CH2CC adsorbed on Ru(0001) precovered with 3.9 CN per nm² (1.02 nm² cell) was studied in RPBE//rev-vdW-DF2 (remark: the same calculation in rev-vdW-DF2 missed its lab check on clean surfaces; the layer rearranges into a higher form than its reference, and a lower one may exist), where its formation energy with CH4(g) and H2(g) as reference states equals 4.56 eV and its coverage-induced change in adsorption energy from the clean surface (positive if weaker) equals 0.51 eV.
Within r²SCAN+rVV10//rev-vdW-DF2, cyclo[CH(O)CHCHCHCHCH] adsorbed on Rh(111) (remark: the same calculation in rev-vdW-DF2 missed its lab check; the slab's lower magnetic state isn't used) is found to have a formation energy w.r.t. H2O(g) + CH4(g) + H2(g) of 5.70 eV.
a single O2 molecule in an interstitial position in low-density (5.53 g/cm³) amorphous InGaZnO4 (void-edge site that at charge 0 holds end-on triplet O2, distal O not bonded to a metal, proximal O 2.38 Å from Zn, E_F at the conduction band bottom, measured against gas-phase O2) was studied in HSE06 hybrid DFT (remark: a learned potential made the glass; not checked against measurements, and a related check on crystals missed; without dispersion; one site in one model), where its defect formation energy E^f[X^q] for q = 0 equals 1.07 eV, its defect formation energy E^f[X^q] for q = -1 equals 0.51 eV and its defect formation energy E^f[X^q] for q = -2 equals 0.34 eV.
Mo(111) with adsorbed SiH2 was studied in rev-vdW-DF2 (remark: this method missed its lab check), where its formation energy with SiH4(g) and H2(g) as reference states equals -2.26 eV.
an interstitial N2 molecule in amorphous In-Ga-Zn oxide (In:Ga:Zn = 2:2:1) (at a site beside a void where it rests at charge 0 as an N2 molecule, with N bonded to no metal, and N bonded to no metal, Fermi level at the conduction band minimum, against N2 gas) was studied in DD-PBE0 (remark: a learned potential made the glass; not checked against measurements; without dispersion; one site in one model), where its defect formation energy E^f[X^q] for q = 0 equals 1.37 eV.
Within RPBE//rev-vdW-DF2, Ir(CH2CCH2)(CO)3 adsorbed on Ir(111) (remark: the same calculation in rev-vdW-DF2 missed its lab check; some starts fell apart, so it may be short-lived) is found to have an E_f (vs. Ir(s), CH4(g), H2O(g), H2(g)) of 8.32 eV.
Within HSE06 hybrid DFT, substitutional F on the O site in amorphous In-Ga-O (In:Ga = 1:5) (O site originally coordinated by two Ga (1.84, 1.87 Å) and one In (2.09 Å), Fermi level at the CBM, referenced to ½F2 and ½O2) (remark: a learned potential made the glass; not checked against measurements; one site in one model; includes a lasting rearrangement of the glass) is found to have a defect formation energy E^f[X^q] for q = +1 of -0.32 eV.
the adatom in the W/bcc-W(321) system (surface reconstruction not considered) was studied in DFT (PBEsol) (remark: not checked against measurements), where its bulk-referenced formation energy equals 0.80 eV.